| compound | space group | case | functional | remark | result |
|---|---|---|---|---|---|
| Fe₆PtPd | P4/mmm | Ru at the Fe position (next to 8 Fe and 4 Pt), 8.33% Ru | GGA-PBEsol | - | density of states within about 0.4 eV of the Fermi level 1.187 states/eV per atom; spin polarisation near the Fermi level -26.18 %; net spin moment of the cell 29.12 μB; largest spin moment on one atom 2.682 μB |
| CsCl-type IrAl | - | Si at the Al position, 1 in 16 | LAK | doubtful | density of states within about 0.4 eV of the Fermi level 0.302 states/eV per atom |
| CdSnPAs | R3m | neutral Cd-site vacancy, 28-atom cell | GGA-PBEsol | - | density of states within about 0.4 eV of the Fermi level 0.288 states/eV per atom |
| TiFeS₂ | P3̄m1 | - | LAK | doubtful | density of states within about 0.4 eV of the Fermi level 0.582 states/eV per atom; spin polarisation near the Fermi level -61.39 %; largest spin moment on one atom 3.132 μB |
| PbGe | F4̄3m | - | r²SCAN | - | density of states within about 0.4 eV of the Fermi level 0.161 states/eV per atom |
| La₂NP | R3̄m | C at the N position, under +1% of biaxial strain in the (0001) plane ({111} on the underlying cubic axes), 1 in 7 | DFT-LDA | doubtful | density of states within about 0.4 eV of the Fermi level 0.272 states/eV per atom |
| Hf5N5O2 | C2/m | Zr substituting for Hf (next to 4 N and 2 O), 1 in 15 | rev-vdW-DF2 | - | density of states within about 0.4 eV of the Fermi level 0.112 states/eV per atom |
| Cd₄Mg₂S₃Se₃ | P3̄m1 | - | r²SCAN | doubtful: the average over energy may be far from the value at the Fermi level itself, and can even change the other way | density of states within about 0.4 eV of the Fermi level 0.034 states/eV per atom |
| HfNbS₄ | P3̄m1 | - | r2SCAN+rVV10 | - | density of states within about 0.4 eV of the Fermi level 0.334 states/eV per atom |
| LuGa₃ | Pm3̄m | neutral Ga-on-Lu antisite defect, 32-atom cell | GGA-PBEsol | - | density of states within about 0.4 eV of the Fermi level 0.345 states/eV per atom |
| TaNbSi₂C₄ | P3m1 | Ga at the Si position (site 1 of 2), 1 in 8 | WC | - | density of states within about 0.4 eV of the Fermi level 0.345 states/eV per atom |
| AuCuSn8 | C222 | Sb substituting for Sn (site 2 of 2), 4.17% Sb | revPBE | - | density of states within about 0.4 eV of the Fermi level 0.392 states/eV per atom |
| Ti₈C₅ | R3̄m | - | GGA-PBE | - | density of states within about 0.4 eV of the Fermi level 0.508 states/eV per atom |
| TaMoS2Se2 | P-6m2 | - | rVV10 | doubtful | density of states within about 0.4 eV of the Fermi level 0.392 states/eV per atom |
| Heusler VFe₂Sn | - | neutral vanadium-site vacancy, 32-atom cell | GGA-PBEsol | not the ground state | density of states within about 0.4 eV of the Fermi level 0.844 states/eV per atom; spin polarisation near the Fermi level 11.76 %; net spin moment of the cell 2.592 μB; largest spin moment on one atom 0.456 μB |
| HfAl2 | Fd-3m | Au substituting for Al, 25% Au | rSCAN | - | density of states within about 0.4 eV of the Fermi level 0.588 states/eV per atom |